When K2NaIrH6 in Fm-3m (+0.8% biaxial strain in the (110) plane) is calculated with DFT-LDA, the volume per atom is 12.3 Å³/atom.